Compound & Case & Method & Remark & Rh-O distance in the transition state (breaking bond) [Å] & C-O distance in the transition state (forming bond) [Å] & Magnitude of the transition state's imaginary frequency (rigid slab) [cm-1] & Net Bader charge on the adsorbate in the transition state [e] & Zero-point correction to the forward barrier [eV] \\
\hline
the reaction Rh(acac)(CO)2* + O* → Rh(CO)2* + CH3C(O)2CHC(CH3)O* on Rh(211) precovered with 7.9 O per nm² & 1.78 nm² cell, acac: acetylacetonate & rev-vdW-DF2 & the layer rearranges into a higher form than its reference, and a lower one may exist; the barrier may be too low, as DFT didn't follow the whole path; DFT didn't follow the whole path & 2.59 & 1.54 & 58 & -1.00 & -0.08 \\